* bare Ru(0001), band of the bend of CH bonded to two C, Pt and Ru (the 7th highest in wavenumber of 8 such; 2 modes per cell) at the reacting site after the step Pt(MeCp)Me3 → C9H15Pt* + H* (Pt(MeCp)Me3 dissociates at a C-H bond of the ring's methyl), 1.0 nm² cell: DFT (PBEsol) (remark: such values missed their lab check in r2SCAN+rVV10; the product may have lower forms) harmonic freq. (intensity-weighted avg.) 726 1/cm
* 4H-CSi (P6₃mc, No. 186), F-Ge pair (F(C)–Ge(Si)), ground-state structure at each charge state q: DD-r²SCAN (remark: not checked against measurements) minimum principal component of the elastic dipole tensor for q = 0 (positive = expansive) -3.5 eV, second-largest principal component of the elastic dipole tensor for charge state 0 (positive if the defect expands the lattice) 16.2 eV, largest principal value of the elastic dipole tensor in charge state 0 (positive for lattice expansion) 24.4 eV